Calculated properties

| compound | space group | system | method | remark | static dielectric constant |
|---|---|---|---|---|---|
| KLiMgTe<sub>2</sub> | Cm, monoclinic | - | r2SCAN | - | 7.5 |
| BaZnS2O8 | R-3 | - | r2SCAN | - | 8.7 |
| CsRb<sub>3</sub>Sr<sub>2</sub>Ca<sub>2</sub>As<sub>4</sub> | Fmm2, orthorhombic | at 1.5 GPa | PBEsol | - | 12.5 |
| CaHg<sub>3</sub>F<sub>8</sub> | Pm-3m, cubic | - | PBEsol | - | 10.7 |
| Ba<sub>2</sub>SrWO<sub>6</sub> | C2/m, monoclinic | - | r2SCAN | - | 24.8 |
| Mg<sub>5</sub>Se<sub>2</sub>Te<sub>3</sub> | I-4m2, tetragonal | -1.6% uniaxial strain along [001] | PBEsol | - | 7.9 |
| FrAu<sub>2</sub>CuSe<sub>2</sub> | C2/m, monoclinic | +1% uniaxial strain along [010] | r2SCAN | - | 7.5 |
| Mg<sub>4</sub>Cd<sub>2</sub>TeSe<sub>5</sub> | P1, triclinic | - | PBEsol | - | 8.4 |
| Sr2OIBr | Ima2 | - | PBEsol | - | 11.0 |
| LaYV<sub>2</sub>O<sub>8</sub> | I-4m2, tetragonal | - | PBEsol | - | 12.3 |
| Cu<sub>2</sub>GaScS<sub>4</sub> | I-42m, tetragonal | on the lattice of Cu2GaAlS4 | PBEsol | doubtful | 11.9 |
| Lu<sub>3</sub>Cu<sub>2</sub>AgO<sub>6</sub> | C2/m, monoclinic | - | PBEsol | - | 11.7 |